Calculated properties

Compound; Symmetry; Case; Method; Remark; Result
bct Sn; I4/mmm, tetragonal; Pb_Sn, 12.5% Pb-doped; DFT (PBEsol); -; average DOS within approximately ±0.4 eV of the Fermi level 0.549 states/eV per atom
CdHg2Ni6Pb3; P-6m2, hexagonal; -; DFT (PBE); -; "average DOS within approximately ±0.4 eV of the Fermi level 0.579 states/eV per atom; mixing energy relative to Ni2CdPb and Ni2HgPb in the P-6m2 structure -1.612 meV per atom"
δ-HfN; -; neutral B_i, 54-atom host supercell; optB88-vdW; -; average DOS within approximately ±0.4 eV of the Fermi level 0.261 states/eV per atom
SiWZr; P-62m, hexagonal; -; DFT (PBE); doubtful; average DOS within approximately ±0.4 eV of the Fermi level 0.827 states/eV per atom
RhRu3; P-6m2, hexagonal; Au_Ru (next to 12 Ru), -0.5% equibiaxial strain parallel to (0001), Au doping level 16.7%; DFT-LDA; -; average DOS within approximately ±0.4 eV of the Fermi level 1.111 states/eV per atom
LaTiSi2; Pmc21; -; DFT (PBEsol); -; average DOS within approximately ±0.4 eV of the Fermi level 0.753 states/eV per atom
AlMo4S8; I-4m2, tetragonal; Br_S (3-fold site), site fraction 1/16; DFT (PBEsol); -; average DOS within approximately ±0.4 eV of the Fermi level 0.475 states/eV per atom
C3NZr4; R-3m, rhombohedral; -; DFT (PBE); -; average DOS within approximately ±0.4 eV of the Fermi level 0.171 states/eV per atom
Pd; Fm-3m; neutral H interstitial, 27-atom cell; r2SCAN meta-GGA; doubtful; average DOS within approximately ±0.4 eV of the Fermi level 1.410 states/eV per atom
CIY; C2/m, monoclinic; -; PBE+D3(BJ); -; average DOS within approximately ±0.4 eV of the Fermi level 0.253 states/eV per atom
Ga2GeSb2Te7; P3m1, trigonal; neutral V_Sb (site 2 of 2), 36-atom host supercell; rVV10; doubtful: the average over energy may be far from the value at the Fermi level itself, and can even change the other way; average DOS within approximately ±0.4 eV of the Fermi level 0.406 states/eV per atom
LiPd2Tl; I4/mmm; In substituting for Tl, 1 in 8; DFT (PBE); -; average DOS within approximately ±0.4 eV of the Fermi level 0.278 states/eV per atom
Pt4S2SbSe5; Cm; close pair; DFT (PBE); -; average DOS within approximately ±0.4 eV of the Fermi level 0.253 states/eV per atom
ClGe2PZr2; P4mm, tetragonal; neutral Cl_P, 24-atom host supercell; DFT (PBE); doubtful; average DOS within approximately ±0.4 eV of the Fermi level 0.352 states/eV per atom
CuO2Zn; P3m1, trigonal; F_O (site 3 of 6), site fraction 1/18; vdW-DF2; -; average DOS within approximately ±0.4 eV of the Fermi level 0.646 states/eV per atom
BiLi2Rh4Zr; R-3m, rhombohedral; -; DFT (PBE); -; average DOS within approximately ±0.4 eV of the Fermi level 0.334 states/eV per atom
Cd6SbSn; P4/mmm, tetragonal; Pb_Cd (next to 8 Cd and 2 Sb), 8.33% Pb-doped; DFT (PBEsol); -; average DOS within approximately ±0.4 eV of the Fermi level 0.429 states/eV per atom
fcc In; -; -; PBE+D4; -; average DOS within approximately ±0.4 eV of the Fermi level 0.439 states/eV per atom
PtSe4Sn; P2/m, monoclinic; Zr_Sn, site fraction 1/4; optB88-vdW; -; average DOS within approximately ±0.4 eV of the Fermi level 0.158 states/eV per atom
CGeSi2; P3m1, trigonal; Ga_Si (next to 1 Ge and 3 Si), 25% Ga-doped; MS2; -; average DOS within approximately ±0.4 eV of the Fermi level 0.158 states/eV per atom
ZrTiSi4; F222; neutral C interstitial, 36-atom cell; RPBE; -; average DOS within approximately ±0.4 eV of the Fermi level 0.318 states/eV per atom
HfMo2S5Se3W; Pm, monoclinic; -; DFT-LDA; -; average DOS within approximately ±0.4 eV of the Fermi level 0.279 states/eV per atom
LaPd2In; P63/mmc; Lu substituting for La, 1 in 8; DFT-LDA; -; average DOS within approximately ±0.4 eV of the Fermi level 0.524 states/eV per atom
spinel LiS4Ti2; -; -; DFT (PBE); doubtful; average DOS within approximately ±0.4 eV of the Fermi level 0.489 states/eV per atom
HfO5Se3Ta3; Pmm2, orthorhombic; -; r2SCAN meta-GGA; -; average DOS within approximately ±0.4 eV of the Fermi level 0.344 states/eV per atom
tetragonal Si2W; I4/mmm, tetragonal; (001) biaxial strain, ε_∥ = +2%; AM05; -; average DOS within approximately ±0.4 eV of the Fermi level 0.124 states/eV per atom
AlCu6Ti; Pmm2, orthorhombic; neutral Al_Ti, 32-atom host supercell; DFT (PBEsol); -; average DOS within approximately ±0.4 eV of the Fermi level 0.421 states/eV per atom
CGe3; P63mc, hexagonal; neutral V_Ge (next to 3 C), 32-atom host supercell; DFT (PBEsol); doubtful; average DOS within approximately ±0.4 eV of the Fermi level 0.205 states/eV per atom
C15 Laves phase BaPd2; -; Li_Pd, site fraction 1/16; AM05; doubtful; average DOS within approximately ±0.4 eV of the Fermi level 0.332 states/eV per atom
tetragonal BaNi2P4; -; La_Ba, site fraction 1/4; DFT (PBEsol); -; average DOS within approximately ±0.4 eV of the Fermi level 0.347 states/eV per atom
MoS4Ta; P-6m2, hexagonal; W_Mo, site fraction 1/4; r2SCAN+rVV10; -; average DOS within approximately ±0.4 eV of the Fermi level 0.320 states/eV per atom
C5GeSi6; Pmm2, orthorhombic; neutral Ge_i, 48-atom host supercell; DFT (PBEsol); -; average DOS within approximately ±0.4 eV of the Fermi level 0.103 states/eV per atom